First-principles data

LiInSe2 (space group Fd-3m); r2SCAN; shear modulus of elasticity: 32 GPa; E-modulus: 78 GPa
Pb(SO4)F2 (space group P21/c); r2SCAN+rVV10; shear modulus of elasticity: 22 GPa; E-modulus: 57 GPa
Ba8La6H32Se (space group R-3); r2SCAN+rVV10; shear modulus of elasticity: 27 GPa; E-modulus: 67 GPa
ordered Na0.875Li0.125 (space group P4/nmm); r2SCAN; shear modulus of elasticity: 4 GPa; E-modulus: 10 GPa